Computed values

Zr3N2 [R-3c], (10-14) surface by DFT-PBEsol → γ_surf 2.4 J m⁻²
(010)-oriented Cu3La2 surface [Cmcm] by DFT (r2SCAN) → γ_surf 0.6 J m⁻²
(20-3)-oriented La3SbO3 surface [C2/m] by DFT (r2SCAN) (remark: may be polar) → γ_surf 0.9 J m⁻²
(010)-oriented strontium selenate surface [P21/c] by DFT (r2SCAN) → γ_surf 0.4 J m⁻²
(011)-oriented CuPbAsO4 surface [P-1] by r2SCAN+rVV10 → γ_surf 0.5 J m⁻²
(10-10)-oriented Nb5S8 surface [P63/mmc] by DFT (r2SCAN) → γ_surf 1.1 J m⁻²
(10-14)-oriented Nb2Hf2C3 surface [R-3m] by DFT-PBEsol → γ_surf 2.6 J m⁻²
(311)-oriented Zn7Mo surface [Fm-3m] by DFT (r2SCAN) → γ_surf 1.4 J m⁻²
(10-13)-oriented Mo2Hf surface [P63/mmc] by DFT (r2SCAN) → γ_surf 3.0 J m⁻²
(1-32)-oriented Al16Ag15LiSe8S24 surface [P1] by DFT (r2SCAN) → γ_surf 0.5 J m⁻²
(100)-oriented GaZnAg4 surface [Pnma] by RPBE → γ_surf 0.7 J m⁻²
Ba [Im-3m], (100) surface by r2SCAN+rVV10 → γ_surf 0.4 J m⁻²
(10-1)-oriented Hf4YN6 surface [C2/m] by DFT (r2SCAN) → γ_surf 1.1 J m⁻²
Sc2InN [P63/mmc], (0001) surface by DFT (r2SCAN) → γ_surf 1.6 J m⁻²
(112)-oriented NiCoSi4 surface [P4/mmm], spin-unpolarized by DFT (LDA) → γ_surf 1.9 J m⁻²
(11-21)-oriented Ga6Y2Ca surface [P6/mmm] by DFT (r2SCAN) → γ_surf 1.0 J m⁻²